Computed values

| formula | symmetry | system | method | volume [Å³/atom] |
|---|---|---|---|---|
| CuReN₂ | P6₃/mmc, no. 194 | non-spin-polarized | DFT (r2SCAN) | 10.7 |
| NaYI4 | P2/m | - | vdW-DF-cx | 39.1 |